First-principles data

r2SCAN with HSE06 band edges run on Al2InP3 in Cc, Sn_In center, in the growth that favours it most (remark: further charges may be stable) finished: formation energy with Fermi level in mid gap = 0.06 eV
r2SCAN with HSE06 band edges run on delta′-SrSiO3, O_i center, in the growth that favours it most (remark: further charges may be stable) finished: formation energy with Fermi level in mid gap = 1.94 eV
r2SCAN+rVV10 with HSE06 band edges run on Sc2NdNa3Te6 in C2/m, Nd_Na center, site 2a at 0 0 0, in the growth that favours it most (remark: further charges may be stable) finished: formation energy with Fermi level in mid gap = -0.54 eV
r2SCAN+rVV10 with HSE06 band edges run on Cu2CdSnTeSe3 in Cm, Cu vacancy, in the growth that favours it most finished: formation energy with Fermi level in mid gap = 0.27 eV
r2SCAN+rVV10 with HSE06 band edges run on ordered Mg0.75Zn0.25Te in P-43m, Al_Mg center, in the growth that favours it most (remark: further charges may be stable) finished: formation energy with Fermi level in mid gap = 0.05 eV
r2SCAN+rVV10 with HSE06 band edges run on PdSeO3 in C2/m, C_O center, site 4i at 0.11 0 0.87, in equilibrium with the phases into which the crystal would decompose finished: formation energy with Fermi level in mid gap = 4.61 eV
r2SCAN with HSE06 band edges run on ZrBaN2 in P4/nmm, C_N center, site 2a at 0.75 0.25 0, in the growth that favours it most finished: formation energy with Fermi level in mid gap = 1.69 eV
r2SCAN with HSE06 band edges run on Sc2CaO4 in Cmcm, Ca_Sc center, in the growth that favours it most (remark: further charges may be stable) finished: formation energy with Fermi level in mid gap = 0.41 eV